Simulation summary

Compound, Space group, System, Method, Remark, Result
CoSnS, Pmn21, -, r²SCAN, -, ⟨q_Bader⟩(Co) 0.19 e; ⟨q_Bader⟩(Sn) 0.53 e; ⟨q_Bader⟩(S) -0.72 e
C10H9BrRu, P21/m, recoil-free γ-ray resonance absorption by ruthenium-99, r2SCAN+rVV10, -, isomer shift at Ru nuclei with respect to a metallic Ru absorber -0.60 mm/s; nuclear quadrupole coupling constant of ruthenium 0.94 mm/s; ruthenium electric field gradient (Vzz) 12.2 ×10²¹ V/m²; ηQ(Ru) 0.04
Ca3NiIn3Ge2, P-62m, -, r²SCAN, -, formation enthalpy -0.57 eV atom⁻¹
ScRh2Sn, P4/mmm, -, r²SCAN, -, electron occupation of the 3d subshell per scandium atom 1.8; Sc 3d-band center vs. EF (occupied states) -3.21 eV; electron occupation of the 4d subshell per rhodium atom 8.5; Rh 4d-band center vs. EF (occupied states) -3.08 eV; electron occupation of the 5s subshell per tin atom 1.3; Sn 5s-band center vs. EF (occupied states) -8.87 eV
Rb5SrNbP4, Cc, -, r2SCAN+rVV10, -, nearest-neighbour Nb–P distance 2.41 Å; nearest-neighbour Sr–P distance 3.09 Å; nearest-neighbour Rb–P distance 3.30 Å
NiZn2Al6, P-62m, -, r²SCAN, -, "ε″ (interband, 3 eV) 18; ε″ (interband, 5 eV) 3.6"
Ca2ZnRuO6, C2/m, -, r²SCAN, -, 44 component of the elastic stiffness tensor in Voigt notation 36.5 GPa; 55 component of the elastic stiffness tensor in Voigt notation 55.6 GPa; 66 component of the elastic stiffness tensor in Voigt notation 26.1 GPa; 15 component of the elastic stiffness tensor in Voigt notation -14.1 GPa; 25 component of the elastic stiffness tensor in Voigt notation -0.4 GPa; 35 component of the elastic stiffness tensor in Voigt notation -25.0 GPa
RbOs2O8, P-1, -, r2SCAN+rVV10, -, nearest-neighbour Os–O distance 1.72 Å; nearest-neighbour Rb–O distance 2.88 Å
Nb3TeI7, P63mc, -, r2SCAN+rVV10, -, DOS effective mass md* of the conduction band 1.3 mₑ; effective density of states in the conduction band at 300 K 3.7e+19 cm^-3; E_CB2 − E_CB1 0.17 eV; hole effective mass mp* 8.3 mₑ; hole DOS effective mass 13 mₑ; hole effective density of states (Nv) at 300 K 1.2e+21 cm^-3
Fe(PO4)F, C2/c, -, r2SCAN+U, -, electron occupation of the 2p subshell per fluorine atom 5.7; F 2p-band center vs. EF (occupied states) -2.83 eV
BiReO4, Cmcm, -, r²SCAN, -, "ε″ (interband, 3 eV) 2.1; ε″ (interband, 5 eV) 5.2"
K3CeTm3S8, R-3m, -, HSE, 4f levels left out, calculated Eg (direct) 2.58 eV